## GaV7 (I4/mmm)
DFT-r2SCAN results
magnetization M: 0.00 μB per atom

## ZrNi5Zn7 (Imm2)
DFT-r2SCAN results
magnetization M: 0.00 μB per atom

## CdCa2SrO4 (Cmmm)
r2SCAN+rVV10 results
magnetization M: 0.00 μB per atom

## GaCdPS (R3m)
r2SCANh results
magnetization M: 0.00 μB per atom

## CePd2Sn2 (P21/m)
DFT-r2SCAN results
remark: the magnetic order is undecided
magnetization M: 0.22 μB per atom

## barium magnesium disilicate (C2/c)
DFT-r2SCAN results
magnetization M: 0.00 μB per atom

## double perovskite TiMnLa2O6
DFT-r2SCAN results
magnetization M: 0.00 μB per atom

## BiZr3N (Pm-3m)
DFT-r2SCAN results
magnetization M: 0.49 μB per atom

## CuHgInTe3 (Cm)
HSE06+D3 results
magnetization M: 0.00 μB per atom

## Fe2Sr3O5 (Immm)
r2SCAN+rVV10 results
magnetization M: 0.00 μB per atom

## IrSb3 (Im-3)
r2SCAN+rVV10 results
magnetization M: 0.00 μB per atom

## MoZrN2 (Pnma)
r2SCANh results
magnetization M: 0.00 μB per atom

## Cu3GeP7 (P21/m)
DFT-r2SCAN results
magnetization M: 0.00 μB per atom

## matlockite-type strontium fluorochloride
DFT-HSE06 results
magnetization M: 0.00 μB per atom

## Al24In7ScP32 (P-43m)
r2SCANh results
magnetization M: 0.00 μB per atom

## Ag2CaLi3 (C2/m)
DFT-r2SCAN results
magnetization M: 0.00 μB per atom

## MnRh36Sn23 (R3)
DFT-r2SCAN results
magnetization M: 0.08 μB per atom

## Ca12V7WO32 (P1)
DFT-r2SCAN results
remark: the magnetic order is undecided
magnetization M: 0.02 μB per atom

## Zn4Pd2Sr (Pnma)
DFT-r2SCAN results
magnetization M: 0.00 μB per atom

## zinc blende aluminum nitride
r2SCAN+rVV10 results
magnetization M: 0.00 μB per atom

## Ga10CdO16 (R3m)
DFT-r2SCAN results
magnetization M: 0.00 μB per atom

## Ti7Pb8GeO24 (Pm-3m)
DFT-HSE06 results
magnetization M: 0.00 μB per atom

## Zr2HfO (Pnna)
r2SCAN+rVV10 results
magnetization M: 0.00 μB per atom

## Ta3GaO9 (Pmma)
DFT-HSE06 results
magnetization M: 0.00 μB per atom

## 2H-copper scandium oxide (P6_3/mmc)
r2SCANh results
magnetization M: 0.00 μB per atom

## CdAg2GeTeS3 (Cm)
r2SCAN+rVV10 results
magnetization M: 0.00 μB per atom

## Rh2ThPr (Amm2)
DFT-r2SCAN results
remark: 4f moments left out
magnetization M: 0.00 μB per atom

## Bi3TeSe3 (P2_1/m)
r2SCAN+rVV10 results
magnetization M: 0.00 μB per atom

## Ti2NiO5 (Cmcm)
DFT-r2SCAN results
magnetization M: 0.00 μB per atom

## ordered Mg0.75Hg0.25S (P-43m)
DFT-r2SCAN results
magnetization M: 0.00 μB per atom

## In8MnSi7O28 (Cm)
B3LYP results
remark: the magnetic order is undecided
magnetization M: 0.07 μB per atom

## Pd5TiSi (P4/mmm)
DFT-PBEsol results
magnetization M: 0.00 μB per atom